Compound; Case; Method; net Bader charge of the iridium atom in the ground state [e]; net Bader charge of the core-ionized iridium atom, core-hole charge included [e]
pristine Ir(111); "surface Ir atom (bonded to 9 Ir, and to Si of the adsorbate; 0.1 Å above the adsorbate-free surface's top heavy atom; one of 2 alike) beside intact adsorbed SiF2, 0.98 nm⁻² coverage"; r2SCAN on r2SCAN+rVV10 geometries; -0.51; -0.62